Simulation summary

Mo(C6H6)2* dissociation into Mo(C6H6)* and C6H6* on Mo(110) by rev-vdW-DF2 (remark: this method puts whole depositions too far uphill) -> ΔE of reaction with adsorbates at infinite separation -3.40 eV
the reaction C2H5* → CH3* + CH2* on Ru(0001) by r2SCAN+rVV10//rev-vdW-DF2 (remark: not checked against measurements) -> ΔE of reaction with adsorbates at infinite separation -0.47 eV
a-SiO2 (4.1 OH/nm²), reaction iPrOH → OiPr* + H* (by O-H scission, opening one of the surface's Si-O bonds; iPrOH = isopropanol), 1.45 nm² cell by ωB97M-V//r2SCAN+rVV10 with a CCSD(T) cluster correction (remark: not checked against measurements; one patch of a glass that a learned potential made; the slab has a lower form) -> ΔEr for forming the adsorbed products from the non-interacting reactants -0.83 eV